Within r2SCAN, an O atom (bonded to 3 In and 1 Ga; 3.78 Å from the defect) at interstitial H (charge +1; as a hydroxyl; nearest metals Ga at 2.4 Å, Ga at 2.5 Å, Zn at 2.7 Å, Ga at 3.0 Å and Ga at 3.1 Å) in amorphous InGaZnO₄ (remark: such values missed their lab check; a learned potential made the glass) is found to have a ¹⁷O NMR quadrupolar coupling parameter C_Q of -2.11 MHz and an asymmetry parameter of the nuclear quadrupole interaction of 0.88.